formula  space group  system  method  result
triclinic F6 O2 P1 Sb1  P-1  -  derived from diffusion Monte Carlo on cohesion (with LDA's fixed nodes) and from the RPA on formation and cohesion (on r²SCAN's orbitals)  RPA underestimate of E_coh 0.28 eV atom⁻¹
monoclinic C₂H₆SeSCl₂  Cm  -  HSE06  theoretical smallest direct gap 2.96 eV
monoclinic O5 Pb3 Ti1  P2₁  -  r²SCAN+rVV10  ρ 8.02 g/cc; formation energy with respect to competing phases 47 meV per atom; cohesive energy 5.13 eV atom⁻¹
CdGaSbS  R3m  (11-20) surface  r²SCAN+rVV10  ionization potential 5.12 eV
(100) tetragonal Mn1 Nb8 surface  I4/mmm  -  r2SCAN  E_vac − EF 3.71 eV
SrZrSi2O7  P21/c  -  r2SCAN  total magnetic moment per atom 0.00 μ_B/atom
(331) cubic Co2 Ge1 Zn1 surface  Fm-3m  -  r2SCAN  specific surface energy 1.63 J m⁻²
V8Co  I4/mmm  (310) surface  r2SCAN  E_vac − EF 3.66 eV
YNi4P2  P42/mnm  -  r2SCAN  theoretical band-gap energy 0.00 eV
orthorhombic Br2 Cl2 Mo1  Immm  -  r²SCAN+D4  maximum on-site magnetic moment 0.74 Bohr magnetons; Js 0.09 T; energy of the lowest non-ferromagnetic order relative to the ferromagnetic state 8 meV per magnetic atom
orthorhombic Co1 Si2 Th3  Pnma  -  r2SCAN  G-modulus 41 GPa; elastic modulus 105 GPa
(100) tetragonal In1 K1 Se2 surface  I4/mcm  -  r²SCAN+rVV10  specific surface energy 0.35 J m⁻²
Ge2Te3  P-31m  -  rev-vdW-DF2  ρ 5.43 g/cc; formation energy with respect to competing phases 105 meV per atom; density of states at the Fermi level 0.06 per eV per atom
monoclinic B4 Mn1 Ti3  Pm  -  r2SCAN  bulk modulus K 191 GPa
tetragonal La2 Se4 Sr1  I-42d  -  G0W0 from r²SCAN (with r²SCAN's spin-orbit coupling added)  theoretical Eg^dir (G0W0+SOC) 3.08 eV; theoretical offset of the smallest direct gap above the band gap in G0W0 with SOC 0.00 eV
AgMnF6  P-1  -  HSE06  formation energy from the elements -1.95 eV atom⁻¹